Simulation summary

B2 Fe1 Ir1 Sc1 (I-4m2) by r2SCAN+rVV10 → computed electronic band gap 0.0 eV
Al6 Co4 Ni1 Rh1 (Imm2), -1% uniaxial strain along [001] by PBEsol → computed electronic band gap 0.0 eV